We ran r2SCAN+rVV10 on a Sb atom (in C4H9O2Sb; bonded to 2 O, and to O of the surface) of the adsorbed product of the step O-Sb(OEt)2* + H → O-Sb(OEt)(OCHMe)* + H2 (earlier: Sb(OEt)3 binds at O-H and loses OEt as EtOH) on α-cristobalite SiO2 (101) with silanol number α_OH = 4.9 nm⁻² (single silanols) (coverage 0.61 per nm²) (remark: the product may have lower forms) and found that its smallest bonded Sb–O distance is 1.97 Å, its longest Sb-O bond distance is 1.98 Å, its adsorbate–surface Sb–O bond length is 1.95 Å and its height z (z = 0 at the top heavy atom of the adsorbate-free surface) is 1.4 Å.